{"formula": "Ba3Cr2ZrO9", "sg": "No. 5", "xc": "r²SCAN+U shifted to the HSE06 gap", "theoretical absorption onset relative to the band gap [eV]": 0.26, "threshold energy for direct absorption of 10 per micrometer [eV]": 2.61, "coefficient of direct absorption for 589 nm light [per μm]": 0.00, "ideal solar cell efficiency η (thickness L = 0.5 μm, direct absorption) [%]": 12.3}
{"formula": "WTe2", "sg": "R3m", "xc": "r²SCAN shifted to the HSE06 gap + spin-orbit coupling", "theoretical absorption onset relative to the band gap [eV]": 0.06, "threshold energy for direct absorption of 10 per micrometer [eV]": 1.67, "coefficient of direct absorption for 589 nm light [per μm]": 19, "ideal solar cell efficiency η (thickness L = 0.5 μm, direct absorption) [%]": 31.0}
{"formula": "Cs6AlSb3", "sg": "P21/m", "xc": "r²SCAN+rVV10 shifted to the HSE06 gap", "theoretical absorption onset relative to the band gap [eV]": 0.36, "threshold energy for direct absorption of 10 per micrometer [eV]": 1.80, "coefficient of direct absorption for 589 nm light [per μm]": 15, "ideal solar cell efficiency η (thickness L = 0.5 μm, direct absorption) [%]": 23.5}
{"formula": "CaLa2BiO6", "sg": "No. 146", "xc": "r²SCAN shifted to the HSE06 gap", "theoretical absorption onset relative to the band gap [eV]": 0.10, "threshold energy for direct absorption of 10 per micrometer [eV]": 1.30, "coefficient of direct absorption for 589 nm light [per μm]": 0.00, "ideal solar cell efficiency η (thickness L = 0.5 μm, direct absorption) [%]": 6.3}
{"formula": "double perovskite Sr2DyRuO6", "xc": "r²SCAN shifted to the HSE06 gap", "remark": "4f levels left out", "theoretical absorption onset relative to the band gap [eV]": 0.52, "threshold energy for direct absorption of 10 per micrometer [eV]": 3.07, "coefficient of direct absorption for 589 nm light [per μm]": 0.00, "ideal solar cell efficiency η (thickness L = 0.5 μm, direct absorption) [%]": 5.7}
{"formula": "Y3Ag4AsS8", "sg": "R-3m", "xc": "r²SCAN shifted to the HSE06 gap", "theoretical absorption onset relative to the band gap [eV]": 0.42, "threshold energy for direct absorption of 10 per micrometer [eV]": 2.35, "coefficient of direct absorption for 589 nm light [per μm]": 4.5, "ideal solar cell efficiency η (thickness L = 0.5 μm, direct absorption) [%]": 21.8}
{"formula": "C12H16N2O4", "sg": "No. 2", "xc": "r²SCAN+rVV10 shifted to the HSE06 gap", "theoretical absorption onset relative to the band gap [eV]": 0.08, "threshold energy for direct absorption of 10 per micrometer [eV]": 2.73, "coefficient of direct absorption for 589 nm light [per μm]": 0.00, "ideal solar cell efficiency η (thickness L = 0.5 μm, direct absorption) [%]": 8.1}
{"formula": "Na2Y2ZrSe6", "sg": "No. 12", "xc": "r²SCAN+rVV10 shifted to the HSE06 gap", "theoretical absorption onset relative to the band gap [eV]": 0.70, "threshold energy for direct absorption of 10 per micrometer [eV]": 2.89, "coefficient of direct absorption for 589 nm light [per μm]": 0.00, "ideal solar cell efficiency η (thickness L = 0.5 μm, direct absorption) [%]": 5.4}